Computed values

In2AlTe4(101) slab [I-42m], thickness t = 5.7 Å by r2SCAN → D(E) averaged from about 0.2 eV below to about 0.2 eV above EF 0.739 states/eV per atom
Mg2In7(10-11) slab [P-31m], thickness t = 8.4 Å by LDA (remark: doubtful: it includes the strain energy of another functional's geometry) → specific surface energy 0.5 J/m2
PtPd2Au [C2/m] by PET-OMat-S (machine-learned potential) → cell volume per atom 16 Å³ per atom
Hf6Fe5Rh [C2/m], Ta at the Hf position (next to 6 Fe, 6 Hf and 2 Rh), 1/12 substitution by PBEsol → a-axis lattice constant 7.647 Å, cell length b 13.20 Å, lattice parameter c 4.414 Å, average bond length at the dopant site (14 nearest neighbors) 2.858 Å, relative change in mean atomic volume -0.537 %
HfGe2 [P3212], Sc at the Hf position, 1/9 substitution by HSE06 → D(E) averaged from about 0.4 eV below to about 0.4 eV above EF 0.318 states/eV per atom
ordered CaAuP0.5Sb0.5 [P3m1], neutral Ca vacancy defect (site 2 of 2), 24-atom supercell by vdW-DF-cx (remark: doubtful) → D(E) averaged from about 0.4 eV below to about 0.4 eV above EF 0.304 states/eV per atom
Sc3Rh2In3 [P-62m] by HSE06 (remark: doubtful: it includes the strain energy of another functional's geometry) → formation enthalpy -0.8 eV/atom
Sc3Hf3MnTeSe [P-6] by HSEsol → net spin moment 0.3 μB per atom
BeCN2, slab cut parallel to the (100) plane, ca. 9 Å thick, in the ordered crystal's own setting by PBEsol → ionisation energy 6.1 eV
ZnMoN2 [P63mc], (11-20) surface, 4.3 Å film by r2SCAN+SOC → ionisation energy 4.8 eV
Hf6GaBi2 [P-62m] by r2SCAN → cell volume per atom 22 Å³ per atom
VH4O2Cl2 [C2/m] by DD-r2SCANH (remark: not the ground state) → net spin moment 0.3 μB per atom
MgCd2Cl6 [C2/m], isolated sheet, 1-layer by HSE06+D3 → calculated direct band gap 5.642 eV
FeOs2RuAl8 [Pm] by LDA (remark: doubtful: it includes the strain energy of another functional's geometry) → formation enthalpy -0.4 eV/atom
NaZnSO4F [C2/c], P at the O position (site 2 of 2), 1/16 substitution by r2SCAN (remark: doubtful) → calculated widest band gap in the vicinity of the Fermi level 1.986 eV
Hf2Ru6C [Fm-3m] by r2SCAN → D(E) averaged from about 0.4 eV below to about 0.4 eV above EF 0.924 states/eV per atom